Simulation summary

Crystal	Space group	System	Functional	Remark	Result
InSb	F-43m	1/2[1-10](111) slip, in the shuffle set, under 2% tensile biaxial strain in the plane	PBEsol on r²SCAN geometries	not checked against measurements	unstable stacking fault energy (relaxed only along the normal) 651 mJ/m²
AlP	F-43m	1/2[1-10](111) slip, in the glide set	r2SCAN meta-GGA	not checked against measurements	unstable stacking fault energy (relaxed only along the normal) 4408 mJ/m²; fraction of the slip at the energy's maximum (relaxed only along the normal) 0.5; greatest restoring stress (relaxed only along the normal) 41.43 GPa
CoAl	Pm-3m	slip on (110) with slip vector [001], under 3% tensile strain along the plane's normal, counting the work against that constant stress	PBEsol on r²SCAN geometries	not checked against measurements	unstable stacking fault energy (relaxed only along the normal) 1617 mJ/m²
AuSn	P63/mmc	1/3[2-1-10](01-11) slip, between atomic planes 1.30 Å apart	PBEsol on r²SCAN geometries	not checked against measurements	unstable stacking fault energy (relaxed only along the normal) 772 mJ/m²
Pt	Fm-3m	1/2[1-10](111) slip	PBEsol on r²SCAN geometries	not checked against measurements	unstable stacking fault energy (relaxed only along the normal) 558 mJ/m²
Al3Sc	Pm-3m	1/2[1-10](111) slip, between atomic planes 2.36 Å apart	LDA on r²SCAN geometries	not checked against measurements	unstable stacking fault energy (relaxed only along the normal) 1021 mJ/m²; fault energy after the whole slip (relaxed only along the normal) 608 mJ/m²
Pd	Fm-3m	slip by 1/6[11-2] on (111), under 3% compressive strain along the plane's normal, counting the work against that constant stress	RPBE on r²SCAN geometries	not checked against measurements	unstable stacking fault energy (relaxed only along the normal) 272 mJ/m²; fault energy after the whole slip (relaxed only along the normal) 165 mJ/m²
PdSi	Pnma	slip on (010) with slip vector [100], between atomic planes 1.72 Å apart, axes b < a < c	r2SCAN meta-GGA	not checked against measurements	unstable stacking fault energy (relaxed only along the normal) 1270 mJ/m²; fraction of the slip at the energy's maximum (relaxed only along the normal) 0.31; greatest restoring stress (relaxed only along the normal) 13.61 GPa